Relaxed structures from a DFT study of Ag on Al's site in GaAlSb2 (P-4m2)

They can include metastable forms and reference structures, such as a clean host or a free molecule. Learned potentials proposed many of the starting structures, and made any amorphous part.

A periodic cell (AgAl11Ga12Sb24, charge +1, net moment 1 μB), relaxed in DD-RSH-CAM:
48
Lattice="-4.3383 -8.6766 -6.1288 4.3383 -8.6766 6.1288 -8.6766 4.3383 6.1288" pbc="T T T"
Al -6.567 -6.523 -3.128
Sb -2.187 -13.02 -1.551
Sb -6.502 -8.674 -1.561
Sb -6.516 -4.359 -1.551
Sb -2.144 -8.728 -1.495
Sb -2.15 -4.326 -1.488
Ga -0.037 -13.059 -0.022
Ga -4.339 -8.693 -0.025
Ga -4.345 -4.364 -0.025
Ga -8.674 -4.341 0.001
Sb -4.345 -10.874 1.525
Sb -0.023 -10.9 1.528
Sb -8.647 -6.528 1.522
Sb -4.344 -6.531 1.528
Sb 0.003 -6.528 1.532
Sb -4.275 -2.175 1.519
Sb 0.018 -2.146 1.515
Sb -0.048 -15.189 1.562
Sb -8.592 -2.184 1.567
Al -10.824 -6.506 3.015
Al -2.172 -6.516 3.046
Ag -10.843 -2.188 3.036
Al -6.435 -2.194 3.043
Al -6.508 -10.852 3.061
Al -2.185 -10.853 3.056
Al -6.499 -6.529 3.075
Al -2.128 -2.182 3.055
Sb -6.509 -13.016 4.61
Sb -6.515 -8.703 4.615
Sb -2.182 -8.687 4.587
Sb 2.15 -8.695 4.59
Sb -6.495 -4.355 4.596
Sb -2.178 -4.354 4.58
Sb -6.49 -0.018 4.588
Ga -4.342 -8.704 6.135
Ga -0.016 -8.689 6.109
Ga 4.316 -8.653 6.108
Ga -8.663 -4.364 6.123
Ga -4.335 -4.351 6.119
Ga -0.015 -4.35 6.101
Ga -8.653 -0.012 6.117
Ga -4.322 -0.021 6.105
Sb -0.067 -6.515 7.648
Sb -4.349 -6.524 7.662
Sb -4.332 -2.184 7.656
Al -6.525 -6.535 9.156
Al -2.201 -6.515 9.202
Al -6.505 -2.182 9.16

A periodic cell (AgAl11Ga12Sb24), relaxed in DD-RSH-CAM:
48
Lattice="-4.3383 -8.6766 -6.1288 4.3383 -8.6766 6.1288 -8.6766 4.3383 6.1288" pbc="T T T"
Al -6.519 -6.54 -3.149
Ag -2.174 -6.512 -3.073
Sb -2.189 -12.995 -1.573
Sb -6.484 -4.388 -1.573
Sb -6.502 -8.664 -1.533
Sb -2.173 -8.669 -1.432
Sb -2.166 -4.356 -1.424
Ga -0.038 -13.084 -0.041
Ga -4.347 -8.706 0.029
Ga 0.008 -8.71 0.019
Ga -8.625 -4.312 -0.029
Ga -4.351 -4.335 0.017
Sb -0.02 -15.214 1.519
Sb -0.005 -10.921 1.51
Sb -8.662 -6.492 1.526
Sb 0.019 -6.517 1.535
Sb -8.657 -2.179 1.532
Sb 0.014 -2.125 1.535
Sb -4.348 -10.896 1.551
Sb -4.358 -6.518 1.553
Sb -4.301 -2.152 1.555
Al -2.157 -10.878 3.047
Al -2.161 -6.505 3.038
Al -10.831 -6.434 3.043
Al -6.501 -2.174 3.014
Al -6.516 -10.87 3.07
Al -6.516 -6.522 3.086
Al -2.14 -2.165 3.073
Sb -2.154 -8.684 4.544
Sb -6.493 -13.042 4.602
Sb -6.511 -8.706 4.603
Sb 2.161 -8.737 4.553
Sb -2.185 -4.35 4.588
Sb -6.52 -4.332 4.587
Sb -6.508 -0.011 4.584
Ga -4.301 -8.738 6.092
Ga 0 -8.702 6.09
Ga -4.359 -4.355 6.118
Ga -0.008 -4.354 6.102
Ga -8.653 0.013 6.143
Ga -4.34 0.004 6.113
Sb -4.347 -6.553 7.635
Sb -0.04 -6.531 7.638
Sb -4.335 -2.177 7.651
Al -6.514 -6.61 9.153
Al -2.193 -6.522 9.175
Al -6.5 -2.183 9.172
Ga -4.359 -4.324 12.208

A periodic cell (AgAl11Ga12Sb24, charge +2, net moment 2 μB), relaxed in DD-RSH-CAM:
48
Lattice="-4.3383 -8.6766 -6.1288 4.3383 -8.6766 6.1288 -8.6766 4.3383 6.1288" pbc="T T T"
Al -6.504 -6.506 -3.065
Ag -2.161 -6.503 -3.017
Sb -2.176 -13.011 -1.523
Sb -6.504 -8.669 -1.533
Sb -2.169 -8.748 -1.472
Sb -6.505 -4.33 -1.527
Sb -2.185 -4.271 -1.455
Ga -4.351 -8.688 0.004
Ga -8.689 -4.362 -0.024
Ga -4.362 -4.328 0.022
Sb -0.023 -15.173 1.495
Sb -4.34 -10.865 1.546
Sb -8.666 -6.519 1.523
Sb -4.337 -6.513 1.539
Sb 0.003 -6.514 1.545
Sb -8.658 -2.172 1.493
Sb -0.017 -2.146 1.547
Sb -0.004 -10.863 1.564
Sb -4.352 -2.145 1.561
Al -10.838 -6.512 3.018
Al -6.515 -10.84 3.054
Al -2.18 -10.836 3.069
Al -6.507 -6.503 3.054
Al -2.168 -6.497 3.057
Al -6.529 -2.175 3.087
Al -2.176 -2.169 3.074
Sb -6.501 -13.017 4.576
Sb -6.504 -8.674 4.584
Sb -2.17 -8.668 4.595
Sb 2.165 -8.666 4.62
Sb -6.509 -4.349 4.606
Sb -2.175 -4.339 4.595
Sb -6.511 0.01 4.602
Ga -4.346 -8.656 6.106
Ga -0.009 -8.68 6.122
Ga -8.666 -8.641 6.094
Ga -8.668 -4.35 6.132
Ga -4.336 -4.337 6.12
Ga -0.007 -4.332 6.115
Ga -8.664 -0.001 6.131
Ga -4.335 -0.014 6.109
Sb -4.327 -6.507 7.662
Sb 0.005 -6.504 7.651
Sb -4.338 -2.172 7.657
Al -6.492 -6.501 9.171
Al -2.159 -6.515 9.18
Al -6.497 -2.165 9.169
Ga -4.314 -4.358 12.225
